formula  system  functional  remark  result
Ru(PhEt)(chd) adsorbed on Ru(0001) precovered with 3.8 NH per nm²  1.59 nm² cell, PhEt: ethylbenzene, chd: 1,3-cyclohexadiene  r2SCAN+rVV10//rev-vdW-DF2  the same calculation in rev-vdW-DF2 missed its lab check on clean surfaces  adsorption energy (negative if bound) -1.73 eV; change in adsorption energy from the clean surface (positive if weaker) 0.66 eV
α-cristobalite SiO$_2$(101) (4.9 single silanols per nm²) with adsorbed CF$_3$CH$_2$OH  not dissociated, surface concentration 0.61E14 cm-2  rev-vdW-DF2//r2SCAN+rVV10  the same calculation in r2SCAN+rVV10 missed its lab check  adsorption energy (negative if bound) -0.68 eV
benzotriazole adsorbed on amorphous HfO2 with 6.7 OH per nm²  not dissociated, surface concentration 0.84E14 cm-2  RPBE-D3//r2SCAN+rVV10  not checked against measurements; one small patch, and a learned potential made the glass  adsorption energy (negative if bound) -1.26 eV
SiH$_2$Br$_2$–TiSi$_2$(131) adsorption system (Strukturbericht C54 substrate, Si/Ti termination, Miller indices in the a < b < c setting)  -  rev-vdW-DF2  this method missed its lab check; an adsorbate has partly split; some starts fell apart, so it may be short-lived  adsorption energy (negative if bound) -2.00 eV; formation energy (against HBr(g), SiH4(g) and H2(g)) -3.52 eV
Cl* on AlN(10$\bar{1}$0) (1 NH$_2$ per top-layer Al, 1 H per top-layer N)  surface coverage 1.08 /nm²  r2SCAN+rVV10  not checked against measurements  adsorption energy (negative if bound) -1.70 eV; adsorption energy (against half a free Cl2 molecule) -0.39 eV
adsorbed ClF$_3$ on a fluorinated monoclinic ZrO$_2$ ($\bar{1}$11) surface carrying 18.0 F atoms per nm²  not dissociated, surface concentration 0.75E14 cm-2  HSE06-D3//r2SCAN+rVV10  not checked against measurements; partly dissociated, with a bond stretched by over 18%; the surface is metastable, as it has a lower form; a bond of the surface opens  adsorption energy (negative if bound) -0.82 eV
SiH(NMe2)3 adsorbed on bare α-Al2O3(0001)  coverage 0.73 per nm², intact  RPBE-D3//r2SCAN+rVV10  not checked against measurements  adsorption energy (negative if bound) -2.23 eV
MeOH adsorbed on hydroxylated hexagonal La2O3(0001), with 10.0 OH per nm²  coverage 0.83 per nm², intact  RPBE-D3//r2SCAN+rVV10  not checked against measurements; one of several forms of this termination; the surface is metastable, as it has a lower form; a bond of the surface opens  adsorption energy (negative if bound) -0.90 eV